Calculations on the coherent (111) twin boundary in InSb (F-43m, No. 216) (rotation twin, in-plane biaxial strain of −2%) with LDA on r2SCAN geometries (remark: not checked against measurements) yield a fault energy per unit area of 14.3 mJ/m².
With transition-state theory on rev-vdW-DF2//r2SCAN+rVV10, we obtain for Mo(CO)6 adsorbed on a full inhibitor layer of HCOOH (bound by HCOOH + OH* → CHO2* + H2O; 4.1 per nm²) on amorphous SiO2 film surface with an areal OH density of 4.1/nm² (1.45 nm² supercell) (remark: not checked against measurements; one patch of a glass that a learned potential made; the slab has a lower form; with estimated vibrations) a log10 of the rate constant for non-dissociative desorption in s⁻¹ at 150 °C of 12.6.
Calculations on an O atom (bonded to 3 Ga at 1.82 to 1.96 Å) in a-In-Ga-O (cation ratio In:Ga = 1:2) (pristine, quenched model 2) with r2SCAN (remark: such values missed their lab check; a learned potential made the glass) yield a ¹⁷O NMR quadrupolar coupling parameter C_Q of 6.26 MHz and an asymmetry ηQ of the quadrupole coupling tensor of 0.05.
With r2SCAN, we obtain for Lu-doped wurtzite GaN with Lu on 33.3% of cation sites (film orientation (0001), -2% biaxial strain, Ga32Lu16N48 simulation cell, one quasi-random structure) (remark: not checked against measurements) a static dielectric tensor component ε11 = ε22 at constant strain (3 ∥ c) of 10.18 and a κ33 (static, fixed strain) of 11.98.
Calculations on SiIN(C(CH3)(NCH3))(CH3) adsorbed on Si-terminated MnP-type RhSi(011) (axes b < a < c) with rev-vdW-DF2 yield a net atoms-in-molecules (AIM) charge of the adsorbate of 0.18 e, a ΔWF on adsorption, 1.58 nm² per adsorbate of -1.04 eV and a wavenumber of the stiffest harmonic adsorbate mode of 3092 cm-1.
Calculations on O atom elimination from SeO2Br2 upon gas-phase electron capture to leave the SeOBr2⁻ anion with B2GP-PLYP-D3(BJ)//ωB97X-D3(BJ) (remark: not checked against measurements) yield an Eth (thermochemical, 0 K) of -0.72 eV.
With B2GP-PLYP-D3(BJ)//ωB97X-D3(BJ), we obtain for the polar dissociation of an isolated NbBr2 molecule to NbBr⁺ and Br⁻ by electron impact (remark: not checked against measurements) an Eth (thermochemical, 0 K) of 8.26 eV.
With r2SCAN on HSE06 geometries, we obtain for the V_Si–N_C center in 4H-CSi (P63mc, No. 186) (4H polytype, charge 0, spin 3/2, on the hexagonal site of C and the quasi-cubic site of Si, about Cs symmetry, nucleus: Si with 4 C at 1.85 to 1.89 Å, 1.85 Å from the atom with the most spin, mean of 4 alike) (remark: a state with opposed spins is lower; not HSE06's ground state) a spin density integrated over the atom's Voronoi cell of 0.008 electrons.
Calculations on a surface Ru atom (bonded to 9 Ru, and to Mo of the adsorbate; level with the adsorbate-free surface's top heavy atom; one of 2 alike) beside the adsorbed product of the step MoO2Cl* → MoO2* + Cl* (earlier: MoO2Cl2 dissociates at its bond to Cl) on bare Ru(0001) slab (surface coverage 0.99 nm⁻²) with RPBE ΔSCF on r2SCAN+rVV10 geometries (remark: its lab check passed, but had no case like this; the product may have lower forms) yield a Ru 3d5/2 BE (vs. EF, one-point calibration to experiment) of 279.63 eV and a Ru 3d5/2 BE shift from the substrate signal of -0.37 eV.
Calculations on the reaction Mo(CH2CHCH2)Cp(CO)2(g) + 18 N2O(g) → Mo(s) + 10 CO2(g) + 5 H2(g) + 18 N2(g) with ωB97M-V with measured sublimation enthalpies (remark: this method missed its lab check) yield a heat of reaction at 298 K (ΔH) of -55.50 eV.
Calculations on gaseous InCl(NEtMe) (name: chloro(ethylmethylamido)indium) with CCSD(T)//ωB97X-D3(BJ) (remark: not checked against measurements; the ion is at best metastable) yield an AIE (cation rearranges) of 6.95 eV.
With ωB97M-V//ωB97X-D3(BJ), we obtain for the gas-phase dissociation RuMe(CO)⁺ → Ru(CO)⁺ + CH3 (remark: not checked against measurements) a reaction energy for dissociation at 0 K of 2.28 eV.
With HSE06 on r2SCAN geometries, we obtain for an O atom (bonded to 2 Ga and 1 Zn; 2.88 Å from the defect) at an O vacancy (charge 0; the missing O was bonded to 2 Ga and 1 Zn; nearest metals Ga at 2.3 Å, Zn at 2.7 Å, Ga at 3.1 Å, Ga at 3.2 Å and Zn at 3.5 Å) in amorphous-phase InGaZnO4 (remark: such values missed their lab check; a learned potential made the glass; includes a lasting rearrangement of the glass) a ¹⁷O NMR quadrupolar coupling parameter C_Q of 5.59 MHz.
Calculations on an O atom (bonded to 1 In, 1 Ga and 1 Zn at 1.81 to 2.05 Å) in amorphous indium gallium zinc oxide with an atomic ratio of In:Ga:Zn = 2:1:1 (pristine, quenched model 1) with HSE06 on r2SCAN geometries (remark: such values missed their lab check; a learned potential made the glass) yield a ¹⁷O NMR quadrupolar coupling parameter C_Q of 5.65 MHz.
With transition-state theory on r2SCAN+rVV10, we obtain for a single Cu adatom on Cu(111) with Ga in a quarter of its top layer (remark: not checked against measurements; the added element's arrangement is assumed) a rate constant k_hop(25 °C) per path, easiest direction of 2.6e+09 s⁻¹, a rate constant k_hop(100 °C) per path, easiest direction of 9.5e+09 s⁻¹ and a rate constant k_hop(250 °C) per path, easiest direction of 4.3e+10 s⁻¹.
With r2SCAN ΔSCF, we obtain for an O atom (neighbours In at 2.12 Å (which has 6 O), In at 2.13 Å (6 O), In at 2.15 Å (6 O), In at 2.57 Å (5 O)) in a-In-Zn-O (cation ratio In:Zn = 1:1) (pristine, quenched model 2) (remark: not checked against measurements; a learned potential made the glass) an O 1s XPS binding energy shift vs. the mean over O atoms in the defect-free film of -0.39 eV.
Calculations on the (110) face of tantalum with one germanium atom incorporated substitutionally in its first atomic layer with rev-vdW-DF2 yield a Ge height above the topmost atoms of the clean surface of -0.06 Å, an off-centre displacement of the germanium atom of 0.06 Å, a Ge–Ta NN distance of 2.79 Å, a net charge on germanium (Bader partitioning) of -0.87 e and a largest atomic displacement in the host lattice of 0.08 Å.
With r2SCAN on r2SCAN+rVV10 geometries, we obtain for a surface Al atom (bonded to 11 Al, and to Mo of the adsorbate; 2.3 Å below the adsorbate-free surface's top heavy atom; one of 2 alike) beside the adsorbed product of the step MoO2Cl* → MoO2* + Cl* (earlier: MoO2Cl2 dissociates at its bond to Cl) on bare Al(111) slab (surface coverage 0.91 nm⁻²) (remark: the product may have lower forms) an atoms-in-molecules (AIM) charge on Al in the ground state of 0.51 e, a final-state partial charge on Al from Bader analysis, including the charge of the core hole of -1.51 e and a peak-to-peak variation of the initial-state aluminum 2p3/2 shift among like atoms of 0.11 eV.
With HSE06, we obtain for the point defect F_i in monoclinic HfO2 (total magnetic moment 1 μB for q = 0 and 0 μB for q = -1, metastable configuration at q = 0) (remark: such values missed their lab check) a ħω_eff, charge state q = 0, along the 0/-1 configuration coordinate of 29 meV, a lattice relaxation energy in charge state -1, starting from the relaxed structure of charge state 0 of 1.67 eV, a Huang–Rhys factor in charge state -1, starting from the geometry of charge state 0 of 47, a ħω_eff, charge state q = -1, along the 0/-1 configuration coordinate of 32 meV and an emission FWHM at 0 K for electron capture in charge state 0 of 0.62 eV.
With HSE06, we obtain for Zn on Al's site in In3AlAs4 (P-43m) (an ordered alloy) a distance between Zn and its nearest neighbor As in the -1 charge state of 2.47 Å and a Zn off-site displacement, q = -1 of 0.01 Å.
With PBEsol + Boltzmann transport with a constant relaxation time, we obtain for AuClTe2 (Cmcm, No. 63) (r²SCAN geometry, a < c < b setting) (remark: the same calculation in r2SCAN missed its lab check on Hall coefficients for a constant mean free path; without dispersion, so weakly bound layers or chains may lie too far apart; its Fermi surface is small, so slight doping could change this greatly; a component's sign depends on the scattering that is assumed; so anisotropic that a polycrystal's value can lie far from the mean; numerically unsure, as it hardly conducts in one direction) a 295 K ordinary Hall coeff. (low field, B along a, − for electrons, + for holes) of -234 ×10⁻¹⁰ m³/C, an initial slope dρ_H/dB of the ordinary Hall resistivity for B ∥ b at 295 K (negative if electron-like) of 104 ×10⁻¹⁰ m³/C, an ordinary Hall resistivity per unit field ρH/B at 295 K for weak B along c (negative for electron-like conduction) of -31.9 ×10⁻¹⁰ m³/C and an orientation-averaged normal Hall coefficient at 295 K (low field, negative for n-type conduction) of -53.8 ×10⁻¹⁰ m³/C.
With PBE0-D3(BJ)//ωB97X-D3(BJ), we obtain for dissociative ionization of gaseous ZrBr by electron impact to give Zr + Br⁺ + 2 e⁻ (remark: not checked against measurements; includes a large, rough spin-orbit shift; a ground state's spin is unsure; an atom's spin-orbit lowering may be too small) an Eth (thermochemical, 0 K) of 16.13 eV.
With HSE06 ΔSCF on r2SCAN geometries, we obtain for the point defect Hf_Si in beta-N4Si3 (charge 0, atom: N with 2 Si at 1.69 Å and 1 Hf at 1.99 Å, 2.0 Å from the defect) (remark: such values missed their lab check) a nitrogen 1s core-electron binding energy minus its value at the same site in the defect-free lattice of -0.84 eV and a N 1s core-level binding energy shift relative to the average over N sites in the perfect crystal of -0.74 eV.
Calculations on the reaction O-H* + Ru(EtCp)(dmpd) → O-Ru(EtCp)* + Hdmpd (Ru(EtCp)(dmpd) = (2,4-dimethylpentadienyl)(ethylcyclopentadienyl)ruthenium) on amorphous Ta2O5 with 4.7 OH per nm² (1.27 nm² cell, gas at 10 Pa) with transition-state theory on ωB97M-V//r2SCAN+rVV10 (remark: not checked against measurements; one patch of a glass that a learned potential made; the slab has a lower form; with estimated vibrations) yield an Arrhenius-form activation energy for release of the gaseous product from the surface at 250 °C of 1.79 eV and a log10 k_des (k_des in s⁻¹) for the gaseous product at 250 °C of 2.4.
Calculations on gaseous CH3NC(CH3)NCO with PBE0-D3(BJ) yield a C-H interatomic distance of 1.09 Å, a shortest C–N bond of 1.210 Å, a r_max(C–N) of 1.44 Å, a C-C distance of 1.49 Å and a C-O interatomic distance of 1.16 Å.
With r2SCAN + harmonic transition-state theory, we obtain for a vacant N site near the interface of Si3N4 on both polar faces of GaN (1.2 Å into the amorphous Si3N4 from interface 1, the Ga face, (0001), of GaN against Si3N4, total charge +2, reaction: H in the N vacancy → the vacancy + H on a nearby anion) (remark: one path at one site in one model; a higher saddle may be missing; more than one step, with one saddle converged; the products have a lower arrangement; only H's modes are counted, with one too many at the saddle; no tunnelling; not checked against measurements) a hydrogen-to-deuterium isotope effect on the backward reaction rate at 125 °C of 1.2 and a hydrogen-to-deuterium isotope effect on the backward reaction rate at 400 °C of 1.1.
With optB88-vdW//rev-vdW-DF2, we obtain for the reaction SiN(CH3)2* + H* → HN(CH3)2* + Si* on Mo/Si-terminated tetragonal MoSi2(110) (remark: not checked against measurements) a surface reaction energy ΔE, each adsorbate in its own cell of -0.29 eV.
With ωB97M-V//ωB97X-D3(BJ), we obtain for loss of CO from gas-phase Mo(CO)2(N2)⁺ to form Mo(CO)(N2)⁺ (remark: not checked against measurements; unsure, as CCSD(T) disagrees; a ground state's spin is unsure) a reaction energy for dissociation at 0 K of 1.02 eV.
With r2SCAN-D4/SMD//B3LYP-D4 with no outer waters, we obtain for the aqueous conversion of [Cu(C2O4)2(H2O)]²⁻ (square pyramidal, doublet, ligand bound by 4 carboxyl O) to [Cu(C2O4)2(H2O)2]²⁻ (octahedral, doublet, ligand bound by 4 carboxyl O) (balanced by liquid water; ligand, in any protonation state: oxalate) (remark: not checked against measurements) a standard Gibbs energy change at 25 °C of 30.1 kJ/mol.
With r2SCAN-D4//ωB97X-D3(BJ), we obtain for the gas-phase oxidative addition CoCp(CO) + NH3 → CoH(NH2)Cp(CO) (remark: the same calculation in ωB97M-V missed its lab check on activation energies) an enthalpic barrier at 298 K from infinitely separated reactants along the triplet reaction path of 96.4 kJ/mol.
With PBE0-D3(BJ)//ωB97X-D3(BJ), we obtain for gaseous Ru(iPrCp)2 (name: bis(isopropylcyclopentadienyl)ruthenium) (remark: not checked against measurements) an adiabatic ionization energy of 6.83 eV.
With B2GP-PLYP-D3(BJ)//ωB97X-D3(BJ), we obtain for gaseous ZnFCl (name: chlorofluorozinc) (remark: not checked against measurements) an adiabatic ionization energy of 11.96 eV, an EA_vert of 0.27 eV, an EA_adiab of 1.00 eV and a vertical photodetachment energy of the anion of 2.25 eV.